{"compound": "interstitial O in amorphous InGaZnO4 of low density (5.24 g/cm³)", "system": "at a site where it rests at charge 0 as a peroxide ion, with O bonded to Ga at 1.91 Å, Ga at 1.95 Å, and O bonded to In at 2.17 Å", "method": "HISS", "remark": "a learned potential made the glass; not checked against measurements, and a related check on crystals missed; one site in one model", "transition level (0/2-) below E_c [eV]": 1.32, "transition level (0/2-) above E_v [eV]": 2.15}